Calculated properties

Within r²SCAN, cubic Si$_4$C$_3$Ge in P$\bar{4}$3m, #215 ((001) in-plane biaxial strain of +0.5%) is found to have a mean density of states in a window of roughly ±0.2 eV centred on E$_F$ of 0.108 states/eV per atom, an elastic strain energy of 0.595 meV per atom and an avg. in-plane stress (+ = tension) of 1.610 GPa.
Within AM05, CaLaAuZn in F-43m is found to have a cell volume per atom of 23.9 Å³/atom.
orthorhombic In$_5$NP$_3$As in Imm2, #44 was studied in PBEsol, where its elastic Debye temperature θ$_D$ equals 281.8 K.
tetragonal SrCuAsF in P4/nmm, #129 was studied in vdW-DF2, where its cell volume per atom equals 20.0 Å³/atom.